According to r2SCAN molecular dynamics, the recoil ejection of AlF from the surface of F-for-OH exchanged (5.4 nm⁻²) reconstructed amorphous Al2O3 with OH (outward normal recoil of the entire AlF group, E = 12.31 eV (2 Al-O + 2 Al-F bonds to the substrate, Al depth 1.39 Å from the topmost atom), 1.11 nm² lateral cell, 0 K, 1 trajectory, ejected fragment = kicked atoms + ligands carried along − any that split off) (remark: a learned potential made the glass) has a Δz_frag at t = 7.52 fs of 0.53 Å, a Δz_frag at t = 15.11 fs of 1.02 Å, a Δz_frag at t = 24 fs of 1.51 Å, a Δz_frag at t = 35.63 fs of 2.03 Å, a Δz_frag at t = 51.49 fs of 2.52 Å and a Δz_frag at t = 73.99 fs of 3.02 Å.